{"compound": "Al4As4CdSe", "space_group": "R3m", "system": "vacancy on the cadmium sublattice", "method": "r²SCAN with HSE06 band edges", "remark": "further charges may be stable", "unpaired electrons (charge -1)": 1, "unpaired electrons (charge -2)": 0.00}